Computed values

When near-interface oxygen vacancy in a-La2O3/a-SiO2 (5.8 Å deep in the a-SiO2 layer measured from interface 2, bonded to 2 Si) is calculated with TASK (remark: one site in one model; includes a wider rearrangement of the stack; not converged with the cell's size; an unsure charge correction; the same calculation in HSE06 missed its lab check), the (+2/0) charge transition level above the VBM of amorphous La2O3 is 2.43 eV.